Calculated properties

MACE-MPA-0 (machine-learned potential) gives Sc2IrCu in Fm-3m a cell volume per atom of 17.0 Å³ per atom.